First-principles data

* lutetium palladium telluride (Lu$_{7}$Pd$_{2}$Te$_{2}$) (Imm2, #44), r2SCAN-optimized geometry with lattice parameters a < c < b: LAK + Boltzmann transport with a constant mean free path (remark: not checked against measurements) transverse orbital magnetoresistance Δρ/ρ (averaged over three axes, with field times mean free path at 100 T nm) 2.3 %, transverse orbital magnetoresistance Δρ/ρ (averaged over three axes, with field times mean free path at 1000 T nm) 78 %, longitudinal orbital magnetoresistance Δρ/ρ (averaged over three axes, with field times mean free path at 100 T nm) 1.1 %, longitudinal orbital magnetoresistance Δρ/ρ (averaged over three axes, with field times mean free path at 1000 T nm) 32 %
* CaCuSn intermetallic (Imm2, #44), r2SCAN-optimized geometry with lattice parameters a < c < b: r2SCAN + SOC + Boltzmann transport with a constant mean free path (remark: not checked against measurements) transverse orbital magnetoresistance Δρ/ρ (averaged over three axes, with field times mean free path at 100 T nm) 2.9 %, transverse orbital magnetoresistance Δρ/ρ (averaged over three axes, with field times mean free path at 1000 T nm) 89 %, longitudinal orbital magnetoresistance Δρ/ρ (averaged over three axes, with field times mean free path at 100 T nm) 1.2 %, longitudinal orbital magnetoresistance Δρ/ρ (averaged over three axes, with field times mean free path at 1000 T nm) 26 %
* Co2PdTa4Se12 (C2/m), r2SCAN structure, axes b < a < c: r2SCAN + SOC + Boltzmann transport with a constant mean free path (remark: not checked against measurements; without dispersion, so weakly bound layers or chains may lie too far apart; its Fermi surface is small, so slight doping could change this greatly) transverse orbital magnetoresistance Δρ/ρ (averaged over three axes, with field times mean free path at 100 T nm) 5.4 %, transverse orbital magnetoresistance Δρ/ρ (averaged over three axes, with field times mean free path at 1000 T nm) 160 %, longitudinal orbital magnetoresistance Δρ/ρ (averaged over three axes, with field times mean free path at 100 T nm) 2.6 %, longitudinal orbital magnetoresistance Δρ/ρ (averaged over three axes, with field times mean free path at 1000 T nm) 48 %